DFT results

Eu3Cu2Se4 [R-3m] was studied in PET-OMat, harmonic, on a structure that the potential relaxed and DFT didn't, where its wavenumber of the lowest-lying q = 0 optical phonon computed with an ML potential (negative for an unstable mode) equals 18 1/cm, its highest zone-centre mode wavenumber from an ML force field neglecting LO/TO splitting equals 175 1/cm, its minimum phonon frequency over cell-doubling q-points with a machine-learned interatomic potential (negative values denote imaginary frequencies) equals -15 1/cm, its wavenumber of the largest imaginary mode from a machine-learned force field (written as negative, 0 if absent) equals -15 1/cm and its MLIP maximum phonon frequency equals 175 1/cm.
Ba2Sc2Te5 [Immm, orthorhombic] was studied in PET-MAD, harmonic, on a structure that the potential relaxed and DFT didn't, where its wavenumber of the lowest-lying q = 0 optical phonon computed with an ML potential (negative for an unstable mode) equals 45 1/cm, its highest zone-centre mode wavenumber from an ML force field neglecting LO/TO splitting equals 243 1/cm, its minimum phonon frequency over cell-doubling q-points with a machine-learned interatomic potential (negative values denote imaginary frequencies) equals 26 1/cm, its wavenumber of the largest imaginary mode from a machine-learned force field (written as negative, 0 if absent) equals 0 1/cm, its MLIP maximum phonon frequency equals 243 1/cm and its average phonon frequency from a machine-learning interatomic potential equals 106 1/cm.
Ba3FeWN5 [C2/m, monoclinic] was studied in PET-OMat, harmonic, on a structure that the potential relaxed and DFT didn't, where its wavenumber of the lowest-lying q = 0 optical phonon computed with an ML potential (negative for an unstable mode) equals 39 1/cm, its highest zone-centre mode wavenumber from an ML force field neglecting LO/TO splitting equals 873 1/cm, its minimum phonon frequency over cell-doubling q-points with a machine-learned interatomic potential (negative values denote imaginary frequencies) equals 20 1/cm, its wavenumber of the largest imaginary mode from a machine-learned force field (written as negative, 0 if absent) equals 0 1/cm, its MLIP maximum phonon frequency equals 876 1/cm and its average phonon frequency from a machine-learning interatomic potential equals 277 1/cm.
Within PET-OMat, harmonic, on a structure that the potential relaxed and DFT didn't, W4CrFePtCu [P4/nmm, tetragonal] is found to have a wavenumber of the lowest-lying q = 0 optical phonon computed with an ML potential (negative for an unstable mode) of 18 1/cm, a highest zone-centre mode wavenumber from an ML force field neglecting LO/TO splitting of 246 1/cm, a minimum phonon frequency over cell-doubling q-points with a machine-learned interatomic potential (negative values denote imaginary frequencies) of -65 1/cm, a wavenumber of the largest imaginary mode from a machine-learned force field (written as negative, 0 if absent) of -65 1/cm and a MLIP maximum phonon frequency of 259 1/cm.
WNi3P4 [P-6m2, hexagonal] was studied in PET-MAD, harmonic, on a structure that the potential relaxed and DFT didn't, where its wavenumber of the lowest-lying q = 0 optical phonon computed with an ML potential (negative for an unstable mode) equals 45 1/cm, its highest zone-centre mode wavenumber from an ML force field neglecting LO/TO splitting equals 361 1/cm, its minimum phonon frequency over cell-doubling q-points with a machine-learned interatomic potential (negative values denote imaginary frequencies) equals 24 1/cm, its wavenumber of the largest imaginary mode from a machine-learned force field (written as negative, 0 if absent) equals 0 1/cm, its MLIP maximum phonon frequency equals 415 1/cm and its average phonon frequency from a machine-learning interatomic potential equals 241 1/cm.
Within PET-MAD, harmonic, on a structure that the potential relaxed and DFT didn't, TiTa3N6 [C2, monoclinic] is found to have a wavenumber of the lowest-lying q = 0 optical phonon computed with an ML potential (negative for an unstable mode) of 84 1/cm, a highest zone-centre mode wavenumber from an ML force field neglecting LO/TO splitting of 732 1/cm, a minimum phonon frequency over cell-doubling q-points with a machine-learned interatomic potential (negative values denote imaginary frequencies) of 50 1/cm, a wavenumber of the largest imaginary mode from a machine-learned force field (written as negative, 0 if absent) of 0 1/cm, a MLIP maximum phonon frequency of 736 1/cm and an average phonon frequency from a machine-learning interatomic potential of 352 1/cm.
Within PET-MAD, harmonic, on a structure that the potential relaxed and DFT didn't, BiTi2O5 [P-1, triclinic] is found to have a wavenumber of the lowest-lying q = 0 optical phonon computed with an ML potential (negative for an unstable mode) of 10 1/cm, a highest zone-centre mode wavenumber from an ML force field neglecting LO/TO splitting of 758 1/cm, a minimum phonon frequency over cell-doubling q-points with a machine-learned interatomic potential (negative values denote imaginary frequencies) of -72 1/cm, a wavenumber of the largest imaginary mode from a machine-learned force field (written as negative, 0 if absent) of -72 1/cm and a MLIP maximum phonon frequency of 823 1/cm.
Within PET-OMat, harmonic, on a structure that the potential relaxed and DFT didn't, CoSn2O2F3 [P21/c, monoclinic] is found to have a wavenumber of the lowest-lying q = 0 optical phonon computed with an ML potential (negative for an unstable mode) of -17 1/cm, a highest zone-centre mode wavenumber from an ML force field neglecting LO/TO splitting of 674 1/cm, a minimum phonon frequency over cell-doubling q-points with a machine-learned interatomic potential (negative values denote imaginary frequencies) of -17 1/cm, a wavenumber of the largest imaginary mode from a machine-learned force field (written as negative, 0 if absent) of -17 1/cm and a MLIP maximum phonon frequency of 679 1/cm.
Within PET-OMat, harmonic, on a structure that the potential relaxed and DFT didn't, CrMnAsF [P4/nmm, tetragonal] is found to have a wavenumber of the lowest-lying q = 0 optical phonon computed with an ML potential (negative for an unstable mode) of 19 1/cm, a highest zone-centre mode wavenumber from an ML force field neglecting LO/TO splitting of 414 1/cm, a minimum phonon frequency over cell-doubling q-points with a machine-learned interatomic potential (negative values denote imaginary frequencies) of -65 1/cm, a wavenumber of the largest imaginary mode from a machine-learned force field (written as negative, 0 if absent) of -65 1/cm and a MLIP maximum phonon frequency of 415 1/cm.
Within PET-MAD, harmonic, on a structure that the potential relaxed and DFT didn't, Zn3InN3 [P-4m2, tetragonal] is found to have a wavenumber of the lowest-lying q = 0 optical phonon computed with an ML potential (negative for an unstable mode) of 22 1/cm, a highest zone-centre mode wavenumber from an ML force field neglecting LO/TO splitting of 682 1/cm, a minimum phonon frequency over cell-doubling q-points with a machine-learned interatomic potential (negative values denote imaginary frequencies) of 19 1/cm, a wavenumber of the largest imaginary mode from a machine-learned force field (written as negative, 0 if absent) of 0 1/cm, a MLIP maximum phonon frequency of 687 1/cm and an average phonon frequency from a machine-learning interatomic potential of 297 1/cm.
V2OS3 [Pm, monoclinic] was studied in PET-OMat, harmonic, on a structure that the potential relaxed and DFT didn't, where its wavenumber of the lowest-lying q = 0 optical phonon computed with an ML potential (negative for an unstable mode) equals 7 1/cm, its highest zone-centre mode wavenumber from an ML force field neglecting LO/TO splitting equals 766 1/cm, its minimum phonon frequency over cell-doubling q-points with a machine-learned interatomic potential (negative values denote imaginary frequencies) equals 3 1/cm, its wavenumber of the largest imaginary mode from a machine-learned force field (written as negative, 0 if absent) equals 0 1/cm, its MLIP maximum phonon frequency equals 808 1/cm and its average phonon frequency from a machine-learning interatomic potential equals 282 1/cm.
Within PET-MAD, harmonic, on a structure that the potential relaxed and DFT didn't, SrGaSn5 [P3m1] is found to have a wavenumber of the lowest-lying q = 0 optical phonon computed with an ML potential (negative for an unstable mode) of 5 1/cm, a highest zone-centre mode wavenumber from an ML force field neglecting LO/TO splitting of 204 1/cm, a minimum phonon frequency over cell-doubling q-points with a machine-learned interatomic potential (negative values denote imaginary frequencies) of 2 1/cm, a wavenumber of the largest imaginary mode from a machine-learned force field (written as negative, 0 if absent) of 0 1/cm, a MLIP maximum phonon frequency of 204 1/cm and an average phonon frequency from a machine-learning interatomic potential of 118 1/cm.